Calculated properties

LAK on r²SCAN geometries run on a-InZnO (In:Zn = 1:5), O atom (bonded to 1 In and 3 Zn; 3.56 Å from the defect) at an O vacancy holding one H (charge +1; as H on metal; the missing O was bonded to 2 In and 2 Zn; nearest metals Zn at 2.0 Å, Zn at 2.0 Å, In at 2.2 Å, In at 2.9 Å and Zn at 3.2 Å) (remark: such values missed their lab check; a learned potential made the glass) finished: nuclear quadrupole coupling constant C_Q of ¹⁷O = 1.51 MHz
HSE06 on r²SCAN geometries run on added Ru atom in a-Y2O3, q = 0, mean over supercells (remark: not checked against measurements; a learned potential made the glass; an electronic state is unsure; a lower path may be missing) finished: activation barrier for moving 10 Å from the ground-state site = 2.85 eV
RPBE//rev-vdW-DF2 run on Al(CH3)2Cl adsorbed on the Al/Ru-terminated RuAl(110) surface (remark: the same calculation in rev-vdW-DF2 missed its lab check; some starts fell apart, so it may be short-lived) finished: energy of adsorption (negative = exothermic) = -0.85 eV, formation energy w.r.t. Al(s) + CH4(g) + HCl(g) + H2(g) = -0.60 eV
a mean-field microkinetic model on rev-vdW-DF2 (worse than guessing on published processes) run on thermal atomic layer deposition of iridium on Ir(211) from iridium acetylacetonate (Ir(acac)3) and B2H6, doses: 10 Pa for 2 s then 100 Pa for 10 s, with 5 s purges, acac: acetylacetonate (remark: this model missed its lab check; every site acts as a step edge in the model; the model has no sink for the precursor's carbon, so any that stays limits growth; saturation is unsure, as dense layers rebuild the surface; no growth of Ir, with solid B favoured; that may be false, as this functional puts deposition too far uphill) finished: net GPC (Ir, 200 °C) = 0.00 atoms/nm², net GPC (Ir, 300 °C) = 0.00 atoms/nm², net GPC (Ir, 400 °C) = 0.00 atoms/nm²
transition-state theory on PBEsol with r²SCAN+rVV10's prefactor run on single Rh adatom on the Ag(111) surface (remark: the same calculation in r2SCAN+rVV10 missed its lab check on barriers; only a scale, as the barrier is under 3 kT) finished: hop frequency per pathway in the easiest direction at 25 °C = 2.7e+11 s⁻¹, hop frequency per pathway in the easiest direction at 100 °C = 4e+11 s⁻¹, hop frequency per pathway in the easiest direction at 250 °C = 6.2e+11 s⁻¹, hop frequency per pathway in the easiest direction at 400 °C = 7.9e+11 s⁻¹
DD-r²SCAN run on β-silicon nitride, titanium incorporated on the silicon sublattice complexed with carbon incorporated on the silicon sublattice, total magnetic moment 1 μB for q = -1 and 0 μB for q = -2, metastable configuration at q = -2 (remark: it has rearranged away from the named sites; a lower electronic state was found; one vibration describes it poorly; such barriers missed their lab check, and real ones can be far lower) finished: Marcus activation energy for electron capture by the defect in charge state -1 = 0.00 eV, Marcus hole-capture barrier, q = -2 = 1.38 eV
HSE06 hybrid DFT run on baddeleyite-type hafnium oxide, scandium incorporated on the hafnium sublattice complexed with carbon incorporated on the oxygen sublattice, charge 0, spin 1/2, on the O site with 3 Hf at a mean 2.08 Å, about C1 symmetry, nucleus: Hf with 6 O at 2.01 to 2.29 Å and 1 C at 2.49 Å, 2.49 Å from the atom with the most spin (remark: the isotropic part lacks core polarization) finished: isotropic hyperfine coupling constant of ¹⁷⁷Hf = 82.3 MHz, dipolar ¹⁷⁷Hf hyperfine coupling constant T (A∥ = a_iso + 2T) = 6.85 MHz
PBEsol with a finer k-mesh on r²SCAN+rVV10 geometries run on short-circuited Rh(111)/ZrO2(001)/Rh(111) capacitor with a polar Pca2_1 film, thickness 8 cation planes, fcc-Rh strained in plane to the ferroelectric, atomically sharp interfaces, monodomain, polarization with respect to the cubic fluorite phase (remark: the same calculation in r2SCAN+rVV10 missed its lab check; includes any change in the interface's bonding) finished: change in electron Schottky barrier height on polarization reversal (P away from minus toward the electrode) = -0.65 eV